First-principles data

Task: estimate the DD-PBE0 on HSE06 geometries result for the complex formed by interstitial O and interstitial H in o-hafnia (space group Pca21, No. 29) (charge 0, spin 1/2, about C1 symmetry, nucleus: Hf with 8 O at 2.07 to 2.25 Å, 2.22 Å from the atom with the most spin) (remark: this charge is never the stable one; the electron may be partly the host's own; the isotropic part lacks core polarization).
Answer: isotropic component of the ¹⁷⁷Hf hyperfine tensor -20.8 MHz and dipolar ¹⁷⁷Hf hyperfine coupling constant T (A∥ = a_iso + 2T) -1.00 MHz